ordered GeS$_{0.5}$Te$_{0.5}$(11$\bar{2}$0) surface [R3m, #160], 10.0 Å film
functional: LDA
ionization potential: 4.87 eV

GaP, neutral P monovacancy (VP), 32-atom cell
functional: PBE+D3(BJ)
remark: doubtful
calculated widest gap near the Fermi level: 0.890 eV
experiment: GaP (F-43m): band gap 2.24 eV (p-type)

MnFePdSi [F$\bar{4}$3m, #216]
functional: r2SCAN
magnetic moment: 1.25 μB/atom

half-Heusler HfPtGe [F-43m]
functional: PET-MAD-S 1.6 (machine-learned potential)
bulk modulus: 155 GPa

FeB-type TiSi [Pnma, #62], neutral Si monovacancy (VSi), 32-atom cell
functional: PBEsol
mean outward shift of the defect site's first shell of neighbours: -0.024 Å
largest shift of a host atom: 0.129 Å

AlB2-type YB$_{2}$(11$\bar{2}$0) surface [P6/mmm, #191], 8.2 Å film
functional: PBE
work function: 3.01 eV

SnBiSbTe$_{4}$ [R3m, #160]
functional: rev-vdW-DF2
remark: doubtful: the gap is so narrow that the bands may be inverted
electron effective mass: 0.10 m_e

BiSb$_{3}$Te$_{6}$ [Cm, #8], neutral Te monovacancy (VTe) (site 4 of 6), 30-atom cell, from the pure elements
functional: PBE+D3(BJ)
formation energy: 1.59 eV

CoNiSi$_{4}$(11$\bar{2}$0) surface [R$\bar{3}$m, #166], 7.5 Å film
functional: LDA
density of states within about 0.2 eV of the Fermi level: 0.381 states/eV per atom

TaNbS2Te2 [P-6m2], Br substituting for Te, 12.5% Br
functional: PBE+D3(BJ)
density of states within about 0.4 eV of the Fermi level: 0.664 states/eV per atom

Si3CSn2 [P3m1]
functional: PBEsol
density of states within about 0.4 eV of the Fermi level: 0.157 states/eV per atom

Ti2NbN3 [I4/mmm]
functional: PET-OMat-S (machine-learned potential)
formation energy: -1.48 eV/atom